First-principles data

According to B2GP-PLYP-D3(BJ)//ωB97X-D3(BJ), the gas-phase dissociative electron attachment e⁻ + ScH(OMe)2 → Sc(OMe)2⁻ + H (remark: not checked against measurements) has a thermochemical threshold energy at 0 K of 2.36 eV.
According to B2GP-PLYP-D3(BJ)//ωB97X-D3(BJ), the gas-phase dissociative electron attachment e⁻ + Zn(OMe)2 → Zn(OMe) + OCH3⁻ (remark: not checked against measurements) has a thermochemical threshold energy at 0 K of 2.04 eV.